DFT (r2SCAN) predicts that Al-site Sn (next to 8 Al and 4 Ta) in Ta4Al5 (I4/mmm) (1 in 15) has a N(E) within ~0.4 eV of EF of 0.410 states/eV per atom.